First-principles data

According to ωB97X-D3(BJ), gaseous Rh(MeCp)2⁺ (singlet, cation of: bis(methylcyclopentadienyl)rhodium) has a zero-point vibrational energy of 6.218 eV.
According to PW6B95-D3(BJ)//ωB97X-D3(BJ), the vapor-phase conversion of WCl5 to W(CH3N(CH3)NH)Cl4 by protonolysis with (CH3)2NNH2 (byproduct HCl) (remark: the same calculation in ωB97M-V missed its lab check on activation energies; strong spin-orbit coupling is left out) has a ΔH‡(298 K) relative to separated reactants on the doublet surface of -34.3 kJ/mol.
According to r2SCAN+rVV10, a Cl atom (bonded to Mo; one of 2 alike) of intact adsorbed MoCl5 on 0.25 ML O(hcp)/Ru(0001)-(2×2) (at a coverage of 0.99/nm²) (remark: at best metastable, as a reacted form is lower) has a bond length d(Cl-Mo) of 2.32 Å and a height h above the top non-H atom of the adsorbate-free slab of 2.7 Å.
According to PBEsol on HSE06 geometries, Co_Si in silicon-I (charge -1, spin 1, about Cs symmetry, nucleus: Si with 4 Si at 2.34 to 2.36 Å, 5.93 Å from the atom with the most spin) (remark: the isotropic part lacks core polarization) has an isotropic ²⁹Si hyperfine parameter A_iso of -13.5 MHz and an axial spin-dipolar term b of the ²⁹Si A-tensor (A∥ = a_iso + 2b) of -1.47 MHz.
According to r2SCAN+rVV10, O-vacancy defect near the interface of an amorphous SiO2 film on amorphous InGaZnO4 (2.2 Å into the amorphous InGaZnO4 from interface 2, total charge 0, reaction: the O vacancy + H2 → 2 H on its cations) (remark: one path at one site in one model; an end point may not be fully relaxed; not checked against measurements) has a forward barrier height of 0.88 eV.
At the r2SCAN-D4//ωB97X-D3(BJ) level, gas-phase MnH2 fragmenting into MnH and atomic hydrogen (remark: not checked against measurements; a ground state's spin is unsure) shows a bond strength (BDE, 0 K) of 2.92 eV.
According to PBEsol ΔSCF on r2SCAN+rVV10 geometries, a Cl atom (bonded to Zr, and to Ti of the surface; one of 4 alike) of intact adsorbed ZrCl4 on bare TiN(100) (coverage 0.86 per nm²) (remark: its lab check passed, but had no case like this) has a Cl 2p3/2 binding energy (referenced to the Fermi level, calibrated to one measured line) of 199.38 eV.
According to a collision-limit estimate on ωB97M-V//PBE0-D3(BJ), the gas-phase reaction Si(NMe2)3(OiPr) → Si(NMe2)2(OiPr) + NMe2 (remark: not checked against measurements) has an upper-limit estimate of log10(k∞ / s⁻¹) at T = 200 °C of -26.5, an upper-limit estimate of log10(k∞ / s⁻¹) at T = 300 °C of -18.3 and an upper-limit estimate of log10(k∞ / s⁻¹) at T = 400 °C of -12.5.
According to PBE0-D3(BJ)/SMD//B3LYP-D4, the Si-Si cleavage reaction between F⁻(aq) and the Si(OH)3-SiH3 cluster model of silicon (no further explicit waters, etchant at 1 mol/L, associative path) (remark: this method missed its lab check; the change with temperature is unreliable; with so few waters the separated reactants lie too high, so the etchant seems too reactive) has a log10 of the per-bond transition state theory rate in s⁻¹ at 80 °C in 1 M etchant of 8.7.
At the HSE level, interstitial H near the interface of SiO2 with the ±c faces of 4H-SiC (4.7 Å into the 4H-SiC from interface 2, the C face, (000-1), of 4H-SiC against SiO2, bonded to 1 C + 1 Si at charge +1, bonded to 3 Si at charge -1) (remark: one site in one model) shows a M_tot (spin) for charge state -1 of 0.00 μB, a closest-neighbor bond length of the H atom, to Si, charge state -1 of 1.719 Å and an IAO partial charge on H (charge state -1) of -0.29 e.
At the RPBE//rev-vdW-DF2 level, H loss from cyclo[CH(SiH2)CHCHCHCH]* to the surface, giving cyclo[CH(SiH)CHCHCHCH]* + H*, on Co/Si-terminated CoSi(100) (remark: not checked against measurements) shows a ΔEr (each adsorbed species calculated separately) of 0.32 eV.
At the HSE level, interstitial O in amorphous InGaZnO4 (at a site where it rests at charge 0 as a peroxide ion, with O bonded to Ga at 1.99 Å, Zn at 2.06 Å, In at 2.30 Å, and O bonded to Zn at 1.99 Å, Zn at 2.20 Å) (remark: a learned potential made the glass; not checked against measurements, and a related check on crystals missed; one site in one model) shows an E(0/2-) - E_VBM of 1.07 eV.
At the harmonic transition-state theory on rev-vdW-DF2 level, the reaction Al(CH3CH(CH2)CH3)* → Al* + CH3CH(CH2)CH3* on Al-terminated γ-TiAl(110) (remark: this method missed its lab check on barriers) shows a log10 of the forward rate constant in s⁻¹ at 200 °C of -0.1, a log10 of the forward rate constant in s⁻¹ at 300 °C of 2.2, a log10 of the forward rate constant in s⁻¹ at 400 °C of 3.8 and a 300 °C reverse rate constant per site at unit coverages, log10(k/s⁻¹) of 11.2.
At the HSE06 on r2SCAN geometries level, an O atom (bonded to 1 In and 2 Ga at 1.86 to 2.28 Å) in amorphous In-Ga-Zn oxide (In:Ga:Zn = 3:1:1) (defect-free, quenched sample 1) (remark: such values missed their lab check; a learned potential made the glass) shows a ¹⁷O quadrupole coupling C_Q (eQV_zz/h) of 5.39 MHz.
According to optB88-vdW//rev-vdW-DF2, cyclo[CH2CH2CH2CHCH] adsorbed on Si-terminated C54-TiSi2(111) (remark: the same calculation in rev-vdW-DF2 missed its lab check) has an Ead (negative = bound) of -0.76 eV and a formation energy w.r.t. CH4(g) + H2(g) of 4.04 eV.
At the ωB97M-V//ωB97X-D3(BJ) level, the gas-phase dissociative electron attachment e⁻ + Zr(OMe)3(SMe) → Zr(OMe)3 + SMe⁻ (remark: not checked against measurements) shows a minimum energy thermochemically required for the reaction at 0 K of 1.83 eV.
According to DD-RSH-CAM, interstitial Pt in rhombohedral LaAlO3 (space group R-3c) (remark: a lower state may be missing; a further charge may be stable; this method missed its lab check) has a lowest stable defect charge state of 0.00 e.
At the transition-state theory on rev-vdW-DF2//r2SCAN+rVV10 level, the reaction O-H* + Mo(NtBu)2(NMe2)2 → O-Mo(NtBu)(NHtBu)(NMe2)2* (Mo(NtBu)2(NMe2)2 = bis(tert-butylimido)bis(dimethylamido)molybdenum) on amorphous SiO2 film surface with an areal OH density of 4.1/nm² (1.45 nm² periodic slab, gas held at 10 Pa) (remark: this method missed its lab check on sticking probabilities; a lower path may exist; one patch of a glass that a learned potential made; the adsorbed and transition states count from slightly different forms of the surface; the reference surface relaxed to a lower form; the slab has a lower form; with estimated vibrations) shows a decadic logarithm of the rate coefficient in s⁻¹ for reaction out of the adsorbed state at 250 °C of 8.5.
According to one-shot HSE06 on r2SCAN+rVV10 orbitals and geometries, a free-standing (111) film of 5 cation layers cut from polar orthorhombic (Pca21) HfO2 (polar axis c, with 1 × (NH2⁻ added on the positive face and H⁺ added on the negative face) per 45 Å² cell) (remark: not checked against measurements) has a surface formation energy (mean of both faces, relative to the crystal and free NH3 at 0 K) of 1.0 J m⁻², a formation energy relative to monoclinic P21/c bulk and gas-phase NH3 at 0 K of 365.6 meV per cation, a polymorph energy of the bulk from which the slab was cut, measured from the monoclinic (P21/c) bulk of 71.9 meV per cation and an energy of reaction of the pristine film with NH3, per charge pair formed on its faces (negative if exothermic) of -1.733 eV.
At the r²SCAN level, an O atom (bonded to 1 Ga and 2 Zn; 2.00 Å from the defect) at interstitial H (charge +1; as a hydroxyl; nearest metals Ga at 2.5 Å, In at 2.6 Å, Zn at 2.7 Å, Ga at 2.9 Å and Ga at 3.3 Å) in amorphous In-Ga-Zn-O (In:Ga:Zn = 1:3:2) (remark: not checked against measurements; a learned potential made the glass; without the cell's charged background, about 0.2 eV higher per unit of positive charge; with the core hole its sign may differ) shows a ΔEB(O 1s, initial state) with respect to the pristine-film O average of -0.41 eV and a defect-induced initial-state shift in the O 1s binding energy of the same atom of 0.30 eV.
At the optB88-vdW on rev-vdW-DF2 geometries level, an ordered monolayer of the phosphonic acid C12H27O3P (R-PO(OH)2 → RPO3* + H2, R = dodecyl) on bare Mo(110) (3.58 molecules per nm², 1 per cell) (remark: this kind of calculation missed its lab check; such changes were mostly too negative; noisy by about 0.05 eV) shows a work function shift ΔΦ on coating of -1.82 eV.
According to r2SCAN+rVV10, polar orthorhombic (Pca21) HfO2 with V on 3.12% of the cation sites and N on 1.56% of the anion sites (stress-free, one quasi-random Hf31VO63N cell) has a mean static relative permittivity at constant strain of 22.2, a static dielectric constant for E ∥ a (long axis), clamped cell of 19.6, a clamped static relative permittivity along b of 23.8 and a static dielectric constant along the polar c axis at fixed strain of 23.2.
At the r2SCAN+rVV10 level, a free-standing (111) slab of polar orthorhombic (Pca21) ZrO2 with 5 cation layers (polar axis along c, 3 H2O adsorbed on each surface per 46 Å² cell) (remark: the same calculation in HSE06 missed its lab check; sensitive to the arrangement of H; the k-mesh can miss a band edge) shows a depth of the bulk valence band maximum below the vacuum level of the positive polar face of 5.73 eV and a bulk-referenced ionization potential of the negatively polarized surface of 7.46 eV.
According to ωB97X-D3(BJ), the homogeneous gas-phase silylation step RuCl2(CO)3 + SiH4 → Ru(SiH3)Cl(CO)3 + HCl has a R_Ru–Cl (reacting bond in reactant 1) of 2.31 Å, a Mayer bond order of the first reactant's reacting ruthenium–chlorine bond of 0.95, a Ru Hirshfeld charge (first reactant) of 0.39 e, a bond distance d(H–Si) (reactant 2, reacting bond) of 1.48 Å and a Mayer bond order of the reacting H-Si bond in the second reactant of 0.96.